First-principles data

compound, functional, remark, thermochemical threshold at 0 K [eV]
the gas-phase dissociative electron attachment e⁻ + ZrMeCl → ZrCl⁻ + CH3, B2GP-PLYP-D3(BJ)//ωB97X-D3(BJ), not checked against measurements; a ground state's spin is unsure; spin-contaminated, 2.06